[optB86b-vdW] Pd2AsTe (space group P-6m2), (11-20) surface, 9.9 Å film (remark: doubtful): mean density of states in a window of roughly ±0.2 eV centred on EF = 0.528 states/eV per atom
[HSE12] BaIrAs2 (space group Cmcm, No. 63): mean density of states in a window of roughly ±0.2 eV centred on EF = 0.275 states/eV per atom
[HSE06 hybrid DFT] TiRh8 (space group I4/mmm, No. 139), (1 1 0) facet, 22.8 Å film: mean density of states in a window of roughly ±0.2 eV centred on EF = 0.769 states/eV per atom
[r2SCAN meta-GGA] LaRhNiP2 (space group P4/nmm, No. 129): mean density of states in a window of roughly ±0.2 eV centred on EF = 0.361 states/eV per atom
[DFT (PBEsol)] HfTiN2 (space group Pmmn), (010) surface, 8.7 Å film: mean density of states in a window of roughly ±0.2 eV centred on EF = 0.420 states/eV per atom
[BEEF-vdW] BaMg3La2 (space group P4/mmm, No. 123): mean density of states in a window of roughly ±0.2 eV centred on EF = 1.011 states/eV per atom
[DFT (PBEsol)] LaPd2GaGe (space group P4/nmm, No. 129): mean density of states in a window of roughly ±0.2 eV centred on EF = 0.639 states/eV per atom, VRH shear modulus G = 28.66 GPa, modulus of elasticity (Hill average) = 79.53 GPa, single-crystal elastic constant C11 = 162.5 GPa, single-crystal elastic constant C12 = 72.69 GPa, single-crystal elastic constant C13 = 112.3 GPa
[r2SCAN+D3(BJ)] Sr2MgIn2 (space group P4/mbm, No. 127), (1 0 0) facet, 11.9 Å film: mean density of states in a window of roughly ±0.2 eV centred on EF = 0.627 states/eV per atom